Calculated properties

RbP3 (space group I4/mcm) was studied in PET-OMAD-S (machine-learned potential), where its volume equals 32 Å³/atom.
Within DFT-PBEsol, trigonal Sn$_3$Ge$_4$C (space group P3m1, trigonal) (at 6 GPa) (remark: without LO-TO splitting) is found to have a highest zone-center phonon frequency of 599 cm-1.
cubic Mg$_3$BaO$_4$ (space group Pm$\bar{3}$m, cubic) was studied in MACE-MPA-0 (machine-learned potential), where its elastic Debye temperature equals 496.6 K.
Ta2V3 (space group Fmmm) was studied in MACE-MPA-0 (machine-learned potential), where its volume equals 16 Å³/atom.